DFT results

| Compound | Space group | Theory | Atomic volume [Å3/atom] |
|---|---|---|---|
| TaPtGa | F-43m | DFT (PBEsol) | 18 |